Simulation summary

| Compound | Symmetry | System | Theory | Remark | Result |
|---|---|---|---|---|---|
| Hf₂CSn(112̄0) surface | No. 160 | film thickness 9.9 Å | r2SCAN | - | work function φ 3.61 eV |
| Ca₄MgAg₅ | No. 123 | Cd-for-Mg substitution (Cd_Mg), 1-in-4 replacement | r2SCAN | - | ΔE_sub 0.10 eV |
| Nb₂MoWS₆Se₂ | No. 1 | - | HSE06+D3(BJ) | doubtful: it includes the strain energy of another functional's geometry | energy relative to the composition-weighted average of NbMoS₃Se and NbWS₃Se in their Cm forms -3.679 meV per atom |
| CsRbPdH₄ | No. 118 | - | PBEsol | - | calculated energy gap 3.02 eV |
| In₂SnTeO₈(0 1 0) surface | No. 65 | film thickness 7.0 Å | LDA | - | VBM depth below vacuum 7.82 eV |
| Ta4Nb4Cr12Co3Ni | C2/m | - | SevenNet-l3i5 (machine-learned potential) | - | polycrystalline shear modulus in the Voigt-Reuss-Hill approximation 62.69 GPa; Hill-averaged Young's modulus 171.4 GPa; largest normal-mode wavenumber at the simulation cell's Brillouin-zone center 335.3 1/cm; energy relative to the composition-weighted average of TaNbCr₃Co and TaNbCr₃Ni in their P2/m forms 0.129 meV per atom; νH 0.367; polycrystalline P-wave velocity 5.486 km s⁻¹ |
| RbO₈ | No. 12 | - | TM | - | DOS within ~0.2 eV of EF 0.369 states/eV per atom |
| YLuZr₂Co₂Ni₂Al₂ | No. 25 | - | r2SCAN | - | ρ 7.232 g/cc; average nearest-neighbor distance ⟨dNN⟩ 2.549 Å; length of lattice vector a 4.095 Å; lattice parameter b 5.273 Å; unit cell dimension c 7.822 Å; average distance d_avg from Y to the 15 nearest atoms 3.096 Å |
| AgOF(0 1 0) surface | No. 12 | film thickness 9.6 Å | HISS | doubtful: the cells may be in different spin or electronic states, so their differences needn't come from the stated change | EA 5.54 eV |
| MnFe₂CoNi₈ | No. 123 | neutral Fe vacancy (V_Fe), vs. pure elements, 48 atoms/cell | PBEsol | - | formation energy E_f 1.95 eV |
| Mg2Zn3Se4Te | R3m | (11-20) surface, 8.2 Å film | HSE06 | - | calculated lowest direct bandgap 2.955 eV |
| BaInTaO5 | C2/c | (110) surface, 11.0 Å film | HSE06 | - | calculated lowest direct bandgap 4.262 eV |
| Nb₄V₃MoCr₁₆ | No. 215 | - | r2SCAN | - | atomic volume 13.1 Å3/atom |
| LaBrI₂ | No. 63 | - | LDA | - | average electron effective mass 2.48 mₑ |
| Re₃S₃Se₂Te | No. 8 | - | r2SCAN+rVV10 | - | ρ 8.613 g/cc; average nearest-neighbor distance ⟨dNN⟩ 2.445 Å; length of lattice vector a 17.36 Å; lattice parameter b 3.228 Å; unit cell dimension c 6.702 Å; conventional unit cell angle β 105.1 deg |
| Ca₂LaPt₂ | No. 139 | - | vdW-DF-C09 | - | calculated energy gap 0.00 eV |